HSE06 + spin-orbit coupling gives beta-BaZn2As2 (space group I4/mmm) an electron effective mass along the lightest direction of 0.19 m₀, a maximum electron effective mass m*e,max over all directions of 1.2 m₀, a DOS effective mass md* of the conduction band of 0.34 m₀, an effective density of states in the conduction band at 300 K of 5e+18 cm⁻³, an effective mass of a hole (m*h) of 0.28 m₀ and a smallest principal hole effective mass of 0.13 m₀.

DFT-r2SCAN predicts that Sr2AuIn3 (space group Fmmm) has an interband imaginary permittivity ε″ at 3 eV of 8.9 and an interband imaginary permittivity ε″ at 5 eV of 4.2.

DFT-r2SCAN gives Au5GeBi2 (space group Cm) a principal component of the electric field gradient at the germanium site of 4.78 ×10²¹ V/m², a (Vxx − Vyy)/Vzz at the Ge site of 0.32, a Ge quadrupolar coupling magnitude of 22.6 MHz, a highest-frequency Ge NQR line of 3.74 MHz, a principal component of the electric field gradient at the bismuth site of 18.2 ×10²¹ V/m² and a (Vxx − Vyy)/Vzz at the Bi site of 0.53.

DFT-r2SCAN gives Zn6Ga12Sn (space group R-3m) a Fermi-level DOS projected onto Zn 3d orbitals (per eV per Zn atom) of 0.014, a Fermi-level DOS projected onto Ga 4s orbitals (per eV per Ga atom) of 0.091, a Fermi-level DOS projected onto Ga 4p orbitals (per eV per Ga atom) of 0.35, a Fermi-level DOS projected onto Sn 5s orbitals (per eV per Sn atom) of 0.066 and a Fermi-level DOS projected onto Sn 5p orbitals (per eV per Sn atom) of 0.33.